Computed values

With PET-OMAD-S (machine-learned potential), we obtain for LiAuS in Cmcm, #63 a bulk modulus K of 27 GPa.